Simulation summary

With DD-PBE0 on r2SCAN+rVV10 geometries, we obtain for a (110) superlattice of rutile TiO2 and SnO2 (1 and 3 cation planes in turn, stress-free, space group Pm) (remark: not checked against measurements) a computed band-gap energy of 3.55 eV.
Calculations on a 3-layer stack of BN in Ab Ca Ab stacking (atomic planes listed from the bottom, A/B/C for anions and a/b/c for cations) with HSE06 on r2SCAN+rVV10 geometries (remark: not checked against measurements) yield a computed band-gap energy of 5.75 eV.
Calculations on SrTiO<sub>3</sub> perovskite ((110) film clamped to the lattice of CaRuO3, space group Imm2) with HSE06 on r2SCAN+rVV10 geometries (remark: not checked against measurements) yield a computed band-gap energy of 3.50 eV.
Calculations on ZrO<sub>2</sub>:Gd (Pca2₁, 6.25% cation-site substitution, 1.56% of O sites vacant for charge balance) (Zr<sub>30</sub>Gd<sub>2</sub>O<sub>63</sub> SQS (one configuration), (111) film strained biaxially by -2%, collective polarization reversal, anions crossing the cation planes, Pbcm-mediated) with HSE06 on r2SCAN+rVV10 geometries (remark: the polar phase is strongly distorted; 4f levels left out) yield a computed band-gap energy (at the transition state) of 4.53 eV.
Calculations on layered hexagonal AlN alloyed with La (8.33% of the cation sublattice), flat layers imposed (epitaxially strained to the (0001) plane of the wurtzite phase at +1% biaxial strain, single Al<sub>44</sub>La<sub>4</sub>N<sub>48</sub> SQS) with HSE06 on r2SCAN+rVV10 geometries (remark: this method missed its lab check) yield a computed band-gap energy (counting any defect levels) of 3.59 eV.
Calculations on wurtzite Al<sub>0.75</sub>Sc<sub>0.25</sub>N with substitutional Hf (2.08% of cations) and substitutional C (2.08% of anions) (zero stress, one Al<sub>35</sub>Sc<sub>12</sub>HfCN<sub>47</sub> special quasirandom structure (SQS)) with DFT-HSE06 (remark: this method missed its lab check) yield a computed band-gap energy (counting any defect levels) of 3.95 eV.
Calculations on vacancy-compensated Pb-doped Hf<sub>0.5</sub>Zr<sub>0.5</sub>O<sub>2</sub> (monoclinic, P21/c) with 6.25% Pb on cation sites and 3.12% vacancies on O sites (zero stress, one Hf<sub>15</sub>Zr<sub>15</sub>Pb<sub>2</sub>O<sub>62</sub> special quasirandom structure (SQS)) with HSE06 on r2SCAN+rVV10 geometries (remark: not checked against measurements) yield a computed band-gap energy (counting any defect levels) of 4.05 eV.
With HSE06 on r2SCAN+rVV10 geometries, we obtain for wurtzite Zn<sub>0.67</sub>Mg<sub>0.33</sub>O:Ge with 2.08% cation-site substitution and 2.08% of cation sites vacant for charge compensation (zero external stress, single Zn<sub>30</sub>Mg<sub>16</sub>GeO<sub>48</sub> SQS cell, lowest-lying free (unconstrained) switching path found, 48-f.u. cell) a computed band-gap energy (at the transition state) of 3.13 eV.